First-principles data

## hexagonal BaPdO3 [No. 186]
TASK results
electron effective mass: 2.11 m₀

## tetragonal BaCdAsF [No. 129], under uniaxial strain of +1.5% in the [001] direction
PET-MAD-S 1.6 (machine-learned potential) results
average volume per atom: 23.6 Å³/atom